{"formula": "RbPbTiCl6", "sg": "P1", "xc": "r2SCAN+U+rVV10", "volume per atom [A^3/atom]": 26.4}
{"formula": "Sn2Ti4CP", "sg": "P-3m1, no. 164", "xc": "DFT-r2SCAN", "volume per atom [A^3/atom]": 16.3}